We ran ωB97M-V/SMD//B3LYP-D4 with no outer waters on the aqueous conversion of [Fe(C2H7O7P2)(H2O)4]²⁺ (octahedral, sextet, ligand bound by 2 phosphoryl O, protonated at alcohol O and phosphoryl O ×3) to [Fe(C2H7O7P2)(H2O)5]²⁺ (octahedral, sextet, ligand bound by 1 phosphoryl O, protonated at alcohol O and phosphoryl O ×3) (balanced by liquid water; ligand, in any protonation state: 1-hydroxyethane-1,1-diphosphonate) (remark: not checked against measurements) and found that its standard Gibbs energy change at 25 °C is 9.7 kJ/mol.

We ran ωB97M-V/SMD//B3LYP-D4 with 12 explicit outer waters and a learned potential's vibrations on the aqueous conversion of [CoCl4(H2O)2]⁻ (octahedral, singlet) to [CoCl4]⁻ (tetrahedral, quintet) (any H2O consumed or released counted as liquid water) (remark: not checked against measurements; unsure by about 10 kJ/mol; a closed shell was kept, though an open one is lower) and found that its standard Gibbs energy change at 25 °C is 33.0 kJ/mol.

When the aqueous conversion of [Bi(C2H6O7P2)(H2O)6]⁺ (dodecahedral, singlet, ligand bound by 2 phosphoryl O, protonated at alcohol O and phosphoryl O ×2) to [Bi(C2H6O7P2)(H2O)5]⁺ (pentagonal bipyramidal, singlet, ligand bound by 2 phosphoryl O, protonated at alcohol O and phosphoryl O ×2) (balanced by liquid water; ligand, in any protonation state: 1-hydroxyethane-1,1-diphosphonate) is calculated with PBE0-D3(BJ)/SMD//B3LYP-D4 with no outer waters (remark: not checked against measurements), the standard Gibbs energy change at 25 °C is -11.7 kJ/mol.

We ran ωB97M-V/SMD//B3LYP-D4 with no outer waters on the aqueous conversion of [MoO2(C2HO4)2(H2O)2] (distorted octahedral, singlet, ligand bound by 2 carboxyl O, protonated at carboxyl O ×2) to [MoO2(C2HO4)2(H2O)] (octahedral, singlet, ligand bound by 3 carboxyl O, protonated at carboxyl O ×2) (balanced by liquid water; ligand, in any protonation state: oxalate) (remark: not checked against measurements) and found that its standard Gibbs energy change at 25 °C is -15.0 kJ/mol.

When the aqueous conversion of [In(C3H7NO2)(OH)(H2O)4]²⁺ (octahedral, singlet, ligand bound by 1 carboxyl O, protonated at amine N) to [In(C3H6NO2)(H2O)4]²⁺ (octahedral, singlet, ligand bound by 1 amine N and 1 carboxyl O) (balanced by liquid water; ligand, in any protonation state: β-alaninate) is calculated with ωB97M-V/SMD//B3LYP-D4 with no outer waters (remark: not checked against measurements), the standard Gibbs energy change at 25 °C is -3.8 kJ/mol.

We ran PBE0-D3(BJ)/SMD//B3LYP-D4 with no outer waters on the aqueous conversion of [Fe(NH3)5(H2O)]³⁺ (octahedral, doublet) to [Fe(NH3)5(H2O)]³⁺ (octahedral, sextet) (remark: not checked against measurements) and found that its standard Gibbs energy change at 25 °C is -35.4 kJ/mol.

We ran ωB97M-V/SMD//B3LYP-D4 with 12 explicit outer waters and a learned potential's vibrations on the aqueous conversion of [In(C6H4O2)(OH)(H2O)3] (octahedral, singlet, ligand bound by 2 phenolic O) to [In(C6H4O2)(OH)(H2O)4] (capped trigonal prismatic, singlet, ligand bound by 2 phenolic O) (balanced by liquid water; ligand, in any protonation state: catecholate) (remark: not checked against measurements; unsure by about 10 kJ/mol) and found that its standard Gibbs energy change at 25 °C is 22.0 kJ/mol.

When the aqueous conversion of [Zr(C2H5NO2)(OH)2(H2O)4]²⁺ (distorted dodecahedral, singlet, ligand bound by 2 carboxyl O, protonated at amine N) to [Zr(C2H5NO2)(OH)2(H2O)3]²⁺ (octahedral, singlet, ligand bound by 1 carboxyl O, protonated at amine N) (balanced by liquid water; ligand, in any protonation state: glycinate) is calculated with LC-ωPBE-D3(BJ)/SMD//B3LYP-D4 with no outer waters (remark: not checked against measurements), the standard Gibbs energy change at 25 °C is -6.4 kJ/mol.

When the aqueous conversion of [Cd(C3H3N2)(H2O)5]⁺ (octahedral, singlet, ligand bound by 1 ring N) to [Cd(C3H4N2)(OH)(H2O)3]⁺ (square pyramidal, singlet, ligand bound by 1 ring N, protonated at ring N) (balanced by liquid water; ligand, in any protonation state: pyrazole) is calculated with r2SCAN-D4/SMD//B3LYP-D4 with no outer waters (remark: not checked against measurements), the standard Gibbs energy change at 25 °C is 5.2 kJ/mol.

We ran ωB97M-V/SMD//B3LYP-D4 with 12 explicit outer waters and a learned potential's vibrations on the aqueous conversion of [In(NO3)(OH)(H2O)4]⁺ (octahedral, singlet, ligand bound by 1 O) to [In(NO3)(OH)(H2O)5]⁺ (capped trigonal prismatic, singlet, ligand bound by 1 O) (balanced by liquid water; ligand, in any protonation state: nitrate) (remark: not checked against measurements; unsure by about 10 kJ/mol) and found that its standard Gibbs energy change at 25 °C is 25.0 kJ/mol.

When the aqueous conversion of [GeCl3(OH)2]⁻ (trigonal bipyramidal, singlet) to [GeCl3(OH)2(H2O)]⁻ (octahedral, singlet) (any H2O consumed or released counted as liquid water) is calculated with ωB97M-V/SMD//B3LYP-D4 with no outer waters (remark: not checked against measurements), the standard Gibbs energy change at 25 °C is 27.3 kJ/mol.

When the aqueous conversion of [Cu(SO4)(H2O)5] (octahedral, doublet, ligand bound by 1 sulfuryl O) to [Cu(SO4)(H2O)4] (square pyramidal, doublet, ligand bound by 1 sulfuryl O) (balanced by liquid water; ligand, in any protonation state: sulfate) is calculated with PBE0-D3(BJ)/SMD//B3LYP-D4 with no outer waters (remark: not checked against measurements), the standard Gibbs energy change at 25 °C is -6.2 kJ/mol.

When the aqueous conversion of [Fe(C2H4NO2)2(H2O)2]⁺ (octahedral, sextet, ligand bound by 2 amine N and 2 carboxyl O) to [Fe(C2H4NO2)(C2H5NO2)(OH)(H2O)3]⁺ (octahedral, sextet, ligand bound by 1 amine N and 1 carboxyl O, protonated at amine N) (balanced by liquid water; ligand, in any protonation state: glycinate) is calculated with r2SCAN-D4/SMD//B3LYP-D4 with no outer waters (remark: not checked against measurements), the standard Gibbs energy change at 25 °C is 18.7 kJ/mol.

When the aqueous conversion of [Ta(SO4)(OH)3(H2O)2] (distorted octahedral, singlet, ligand bound by 1 sulfuryl O) to [Ta(SO4)(OH)3(H2O)] (octahedral, singlet, ligand bound by 2 sulfuryl O) (balanced by liquid water; ligand, in any protonation state: sulfate) is calculated with ωB97M-V/SMD//B3LYP-D4 with no outer waters (remark: not checked against measurements), the standard Gibbs energy change at 25 °C is 4.8 kJ/mol.

When the aqueous conversion of [Cu(C2HO4)(H2O)5]⁺ (octahedral, doublet, ligand bound by 1 carboxyl O, protonated at carboxyl O) to [Cu(C2HO4)(H2O)3]⁺ (square pyramidal, doublet, ligand bound by 2 carboxyl O, protonated at carboxyl O) (balanced by liquid water; ligand, in any protonation state: oxalate) is calculated with ωB97M-V/SMD//B3LYP-D4 with no outer waters (remark: not checked against measurements), the standard Gibbs energy change at 25 °C is -0.4 kJ/mol.

We ran ωB97M-V/SMD//B3LYP-D4 with no outer waters on the aqueous conversion of [Ga(C2H3N3)(OH)(H2O)4]²⁺ (octahedral, singlet, ligand bound by 1 ring N, protonated at ring N) to [Ga(C2H3N3)(OH)(H2O)3]²⁺ (trigonal bipyramidal, singlet, ligand bound by 1 ring N, protonated at ring N) (balanced by liquid water; ligand, in any protonation state: 1,2,4-triazole) (remark: not checked against measurements) and found that its standard Gibbs energy change at 25 °C is 18.0 kJ/mol.